{"formula": "Ba₈Sb₅Te", "sg": "I4̄", "case": "neutral missing Ba atom (site 1 of 2), 28-atom host supercell, chemical potentials taken from the elemental phases", "xc": "HSE06", "remark": "doubtful: it includes the strain energy of another functional's geometry", "energy of formation [eV]": 4.13}
{"formula": "NiAgS₄", "sg": "P2/c", "case": "neutral missing Ag atom, supercell size: 24 atoms", "xc": "BEEF-vdW", "density of states within about 0.4 eV of the Fermi energy [states/eV per atom]": 0.596}